Computed values

compound	space group	case	method	remark	result
IrTaSi	Pnma	-	r2SCAN+SOC	-	DOS near EF (about ±0.4 eV) 0.274 states/eV per atom
Pd6Cu6InSn2	C2/m	-	GGA-PBEsol	-	DOS near EF (about ±0.4 eV) 0.398 states/eV per atom; ΔH_mix relative to Pd2Cu2Sn (C2/m) and Pd2Cu2In (C2/m) 1.589 meV atom⁻¹
Mo2GaC MAX phase	P63/mmc	Si substituting for Ga, 1 in 8	GGA-PBEsol	-	DOS near EF (about ±0.4 eV) 0.569 states/eV per atom
NbZrHf6N8	P3m1	-	OFR2	-	DOS near EF (about ±0.4 eV) 0.261 states/eV per atom
Al2ZrSr3O9	P-3m1	neutral vacant Al site (Va_Al), 45-atom supercell	r²SCAN	-	DOS near EF (about ±0.4 eV) 0.700 states/eV per atom
ScAs (scandium arsenide)	P6_3/mmc	Sc-site Hf (Hf_Sc), site fraction 1/16	r²SCAN	-	DOS near EF (about ±0.4 eV) 0.219 states/eV per atom
Cu4Ca2SiGe	P-3m1	Cu-site Zn (Zn_Cu) (next to 3 Cu and 3 Si), site fraction 1/16	GGA-PBEsol	-	DOS near EF (about ±0.4 eV) 0.378 states/eV per atom
Ni2Pt2GeSi	P4mm	neutral Ni-on-Pt antisite (Ni_Pt) (next to 1 Ge, 4 Ni, 4 Pt and 4 Si), 24-atom supercell	r²SCAN	-	DOS near EF (about ±0.4 eV) 0.215 states/eV per atom
γ-MoC	P-6m2	Ag substituting for Mo, 1 in 18	BLYP	-	DOS near EF (about ±0.4 eV) 0.309 states/eV per atom
OsPuB4	Cmmm	Os-site Cu (Cu_Os), site fraction 1/4	LDA	not the ground state	DOS near EF (about ±0.4 eV) 0.905 states/eV per atom; spin polarization near EF 77.04 %; total spin moment ms of the cell 17.68 μB; largest single-site spin moment (m_max) 4.130 μB
Sn2Au9Ba3	C2/m	neutral vacant Sn site (Va_Sn), 28-atom supercell	r²SCAN	-	DOS near EF (about ±0.4 eV) 0.352 states/eV per atom
Al3Cu2Pt3	P4mm	neutral Pt-on-Al antisite (Pt_Al) (next to 6 Al, 4 Cu and 2 Pt), 32-atom supercell	GGA-PBEsol	-	DOS near EF (about ±0.4 eV) 0.376 states/eV per atom
SnIn4Ag3	P3m1	neutral N interstitial (N_i), 32-atom supercell	r2SCAN+SOC	doubtful	DOS near EF (about ±0.4 eV) 0.354 states/eV per atom
In2MgP2	P6_3/mmc	P-site Sn (Sn_P), site fraction 1/16	optB88-vdW	-	DOS near EF (about ±0.4 eV) 0.153 states/eV per atom
Rh5Ge3	Pbam	-	GGA-PBEsol	-	DOS near EF (about ±0.4 eV) 0.536 states/eV per atom
GaRhMg4	I4/mcm	-	OFR2	-	DOS near EF (about ±0.4 eV) 0.381 states/eV per atom